Simulation summary

Within PBEsol+DMFT, Fe<sub>2</sub>GeO<sub>5</sub> in Cmcm is found to have a maximum dynamically screened moment of a d shell in the paramagnetic state of 4.722 Bohr magnetons and a highest instantaneous on-site magnetic moment of the d electrons of 4.747 Bohr magnetons.
Within PBEsol+DMFT, the Sb<sub>Ge</sub> defect in YMnGeO<sub>5</sub> in P-1 (1 in 4) is found to have a maximum dynamically screened moment of a d shell in the paramagnetic state of 4.829 Bohr magnetons and a highest instantaneous on-site magnetic moment of the d electrons of 4.847 Bohr magnetons.
the LaFeAl<sub>4</sub> (0 0 1) surface in Pmma (6.9 Å film) was studied in PBEsol+DMFT, where its maximum dynamically screened moment of a d shell in the paramagnetic state equals 0.944 Bohr magnetons, its highest instantaneous on-site magnetic moment of the d electrons equals 1.854 Bohr magnetons and its m*/m<sub>band</sub> equals 1.528.
Within PBEsol+DMFT, Zn2Al3MnS8 in R-3m is found to have a maximum dynamically screened moment of a d shell in the paramagnetic state of 3.896 Bohr magnetons and a highest instantaneous on-site magnetic moment of the d electrons of 4.026 Bohr magnetons.
Within PBEsol+DMFT, TaMoW<sub>2</sub>B<sub>2</sub> in Cmmm is found to have a maximum dynamically screened moment of a d shell in the paramagnetic state of 0.063 Bohr magnetons, a highest instantaneous on-site magnetic moment of the d electrons of 1.721 Bohr magnetons and a m*/m<sub>band</sub> of 1.032.
Within PBEsol+DMFT, LaMnIn<sub>5</sub> in P4/mmm is found to have a maximum dynamically screened moment of a d shell in the paramagnetic state of 3.215 Bohr magnetons and a highest instantaneous on-site magnetic moment of the d electrons of 3.419 Bohr magnetons.
Within PBEsol+DMFT, Co<sub>2</sub>PdNi<sub>6</sub> in C2/m is found to have a maximum dynamically screened moment of a d shell in the paramagnetic state of 1.437 Bohr magnetons, a highest instantaneous on-site magnetic moment of the d electrons of 1.807 Bohr magnetons and a m*/m<sub>band</sub> of 3.089.
The Va<sub>O</sub><sup>×</sup> defect (next to 1 Ni and 1 Sb) in Ba<sub>3</sub>NiSb<sub>2</sub>O<sub>9</sub> in P-3m1 (30-atom cell) was studied in PBEsol+DMFT, where its maximum dynamically screened moment of a d shell in the paramagnetic state equals 1.862 Bohr magnetons and its highest instantaneous on-site magnetic moment of the d electrons equals 1.900 Bohr magnetons.